Computed values

r2SCAN gives Hf₂Co₆B(111) (Fm-3m) (4.3 Å film) a mean distance to the nearest neighbour of 2.078 Å, a distance between the film's outermost nuclei of 2.261 Å and a shortest distance between two atoms of 1.941 Å. r2SCAN gives LaPdGa₂Si(010) (Imm2) (12.6 Å film) a mean distance to the nearest neighbour of 2.623 Å, a distance between the film's outermost nuclei of 11.24 Å and a shortest distance between two atoms of 2.419 Å. r2SCAN gives the (100) surface of Hf2ZrNbN4 (I-4m2) (11.2 Å film) a mean distance to the nearest neighbour of 2.197 Å, a distance between the film's outermost nuclei of 9.386 Å and a shortest distance between two atoms of 2.113 Å. r²SCAN+D3(BJ) gives a 2D slab of TaSn₃SSe₇ (Pm) (2 layers) a mean distance to the nearest neighbour of 2.627 Å, a height between the outermost atoms of 9.448 Å and a mean spacing of the layers of 6.188 Å. HSE06 predicts that CdTe(001) (Pnma) (15.3 Å film) has a mean distance to the nearest neighbour of 2.806 Å, a distance between the film's outermost nuclei of 13.82 Å and a shortest distance between two atoms of 2.713 Å. r2SCAN predicts that BaPtAuBiSb(010) (P2₁/m) (9.6 Å film) has a mean distance to the nearest neighbour of 2.870 Å, a distance between the film's outermost nuclei of 8.121 Å and a shortest distance between two atoms of 2.588 Å. PBEsol gives Mg₂LaSnGe(100) (I4mm) (13.2 Å film) a mean distance to the nearest neighbour of 2.819 Å, a distance between the film's outermost nuclei of 11.64 Å and a shortest distance between two atoms of 2.644 Å. HSE06 gives the (100) surface of HgZnTe2 (Pmn21) (4.4 Å film) a mean distance to the nearest neighbour of 2.633 Å, a distance between the film's outermost nuclei of 2.815 Å and a shortest distance between two atoms of 2.580 Å. HSE06 predicts that Sr₃PbTe₄(110) (P4/mmm) (9.8 Å film) has a mean distance to the nearest neighbour of 3.262 Å, a distance between the film's outermost nuclei of 6.785 Å and a shortest distance between two atoms of 3.110 Å. r2SCAN predicts that the (100) surface of CuInGa3 (P21/m) (11.9 Å film) has a mean distance to the nearest neighbour of 2.592 Å, a distance between the film's outermost nuclei of 10.96 Å and a shortest distance between two atoms of 2.434 Å. r2SCAN gives PtGeSb(010) (P2₁/c) (6.4 Å film) a mean distance to the nearest neighbour of 2.512 Å, a distance between the film's outermost nuclei of 4.917 Å and a shortest distance between two atoms of 2.432 Å. HSE06 gives the (11-20) surface of CsMgTlCl6 (P312) (9.9 Å film) a mean distance to the nearest neighbour of 2.560 Å, a distance between the film's outermost nuclei of 10.01 Å and a shortest distance between two atoms of 2.284 Å. r2SCAN gives Y₂ZnIn(110) (P4/mmm) (10.1 Å film) a mean distance to the nearest neighbour of 3.117 Å, a distance between the film's outermost nuclei of 7.810 Å and a shortest distance between two atoms of 3.061 Å. HSE06 gives Sc₂InN₃(010) (Pmmn) (4.5 Å film) a mean distance to the nearest neighbour of 2.170 Å, a distance between the film's outermost nuclei of 2.395 Å and a shortest distance between two atoms of 2.100 Å. r2SCAN predicts that Y₃PS₂(11-20) (P-3m1) (5.8 Å film) has a mean distance to the nearest neighbour of 2.716 Å, a distance between the film's outermost nuclei of 4.205 Å and a shortest distance between two atoms of 2.647 Å. PBEsol gives a (100) film of VW (about 8 Å thick, with Ti for the outermost V) a mean distance to the nearest neighbour of 2.582 Å, a height between the outermost atoms of 6.256 Å and a distance from a replaced site to the nearest atom of the rest of the film of 2.640 Å. r2SCAN gives the (110) surface of Sc2FeAg (P4/mmm) (8.8 Å film) (remark: doubtful) a mean distance to the nearest neighbour of 2.673 Å, a distance between the film's outermost nuclei of 6.743 Å and a shortest distance between two atoms of 2.489 Å. HSE06 predicts that the (100) surface of In4AlN5 (I-4m2) (6.9 Å film) has a mean distance to the nearest neighbour of 2.025 Å, a distance between the film's outermost nuclei of 5.892 Å and a shortest distance between two atoms of 1.851 Å. r2SCAN gives SrMg₂Pt(001) (Cmcm) (4.1 Å film) a mean distance to the nearest neighbour of 2.764 Å, a distance between the film's outermost nuclei of 2.922 Å and a shortest distance between two atoms of 2.661 Å. r2SCAN gives BaSr₂Zn₄(100) (Immm) (4.4 Å film) a mean distance to the nearest neighbour of 2.889 Å, a distance between the film's outermost nuclei of 4.017 Å and a shortest distance between two atoms of 2.598 Å. r2SCAN predicts that VRh₅(010) (Cmmm) (22.5 Å film) has a mean distance to the nearest neighbour of 2.605 Å, a distance between the film's outermost nuclei of 20.48 Å and a shortest distance between two atoms of 2.533 Å. PBEsol gives a thin film exposing the (001) face of NiAu₂ (about 13 Å thick, with Pd for the outermost Au) a mean distance to the nearest neighbour of 2.533 Å, a height between the outermost atoms of 11.59 Å and a distance from a replaced site to the nearest atom of the rest of the film of 2.496 Å. r2SCAN gives MoSiC₂(11-20) (R3m) (7.7 Å film) a mean distance to the nearest neighbour of 1.883 Å, a distance between the film's outermost nuclei of 6.468 Å and a shortest distance between two atoms of 1.797 Å. r2SCAN predicts that the (111) surface of Ti2Rh6B (Fm-3m) (4.5 Å film) has a mean distance to the nearest neighbour of 2.141 Å, a distance between the film's outermost nuclei of 2.265 Å and a shortest distance between two atoms of 2.030 Å. r2SCAN gives NaAg₄Cl₅(100) (I4/mmm) (7.7 Å film) a mean distance to the nearest neighbour of 2.674 Å, a distance between the film's outermost nuclei of 6.334 Å and a shortest distance between two atoms of 2.620 Å. PBEsol predicts that the (11-20) surface of Ga5N2PAs2 (R3m) (3.6 Å film) has a mean distance to the nearest neighbour of 2.094 Å, a distance between the film's outermost nuclei of 2.854 Å and a shortest distance between two atoms of 1.840 Å. HSE06 gives CaBi₂O₄(001) (C2/m) (6.1 Å film) a mean distance to the nearest neighbour of 2.145 Å, a distance between the film's outermost nuclei of 3.929 Å and a shortest distance between two atoms of 2.088 Å. r2SCAN gives Ca₃Zn₂Ge₄(010) (C2/m) (8.4 Å film) a mean distance to the nearest neighbour of 2.663 Å, a distance between the film's outermost nuclei of 6.689 Å and a shortest distance between two atoms of 2.459 Å. r2SCAN gives the (100) surface of HfFeP (Pnma) (15.5 Å film) a mean distance to the nearest neighbour of 2.359 Å, a distance between the film's outermost nuclei of 14.94 Å and a shortest distance between two atoms of 2.126 Å. PBEsol gives a thin film exposing the (001) face of CaPd₂Sn (about 11 Å thick (on the ordered crystal's own axes), with Cd for the outermost Ca) a mean distance to the nearest neighbour of 2.753 Å, a height between the outermost atoms of 8.095 Å and a distance from a replaced site to the nearest atom of the rest of the film of 2.726 Å. PBEsol predicts that Co₂TlSe₂(101) (I4/mmm) (7.3 Å film) has a mean distance to the nearest neighbour of 2.379 Å, a distance between the film's outermost nuclei of 5.942 Å and a shortest distance between two atoms of 2.228 Å. r2SCAN predicts that HfGe(001) (Fm-3m) (21.5 Å film) has a mean distance to the nearest neighbour of 2.679 Å, a distance between the film's outermost nuclei of 19.30 Å and a shortest distance between two atoms of 2.614 Å.